Computed values

HISS+SOC gives Cd2BeTe3 in Cc, no. 9 an average volume per atom of 29.9 A^3/atom.